Simulation summary

Calculations on Mn3Fe3C (space group Fd-3m) with DFT-PBE yield a theoretical band gap on the k-point mesh, which may exceed the true gap (0 if below 0.1 eV) of 0.00 eV.

With revPBE, we obtain for Cu3Cl2Br (space group Immm, #71) (remark: without LO-TO splitting) a highest-frequency Γ mode without LO–TO splitting of 153 cm^-1.

Calculations on LiSn2As2 (space group R-3m) with DFT-PBEsol yield an E_form of -0.26 eV atom⁻¹.

With PBE0@PBE, we obtain for zinc blende Si0.5Ge0.5 a theoretical E_gap of 1.70 eV. In the lab, Si0.5Ge0.5 (alloy, amorphous) shows an optical gap of 1.43 eV (film, hydrogenated a-Si,Ge:H, about 50 at.% Ge, magnetron sputtered, Tauc plot).

With PET-OMat-S (machine-learned potential), we obtain for PtPdGeSi (space group P21/m, #11) ((001) in-plane biaxial strain of +0.5%) an E_strain of 0.472 meV/atom and an average in-plane stress (σ_xx + σ_yy)/2 (tensile > 0) of 0.943 GPa.

Calculations on 4H-SnS2 with optB88-vdW yield a theoretical E_g (direct) of 1.354 eV. Measurements on SnS2 (CdI2 type (C6), P-3m1) find a smallest direct gap of 2.88 eV (direct transition, optical absorption).

Calculations on ordered In0.5Al1.5O3 (space group R-3, #148) with DFT (r2SCAN) yield a cell volume per atom of 10.0 A^3/atom.

With DFT (LDA), we obtain for CoVSe4 (space group Cmmm, #65) (same cell size and shape as CoVS4) a mean NN distance of 2.195 Å and a ⟨d⟩ from the Se site to its 3 NNs of 2.235 Å.